An Ag atom occupying a Pt lattice site (next to 12 Pt) in MgPt₇ intermetallic (Fm3̄m, No. 225) (1-in-28 replacement) was studied in optB88-vdW, where its near-Fermi-level density of states (DOS, window half-width ≈ 0.4 eV) equals 1.005 states/eV per atom.
lanthanum palladium gold arsenide (La₂Pd₃AuAs₄) (C222, No. 21) was studied in r²SCAN, where its near-Fermi-level density of states (DOS, window half-width ≈ 0.4 eV) equals 0.354 states/eV per atom.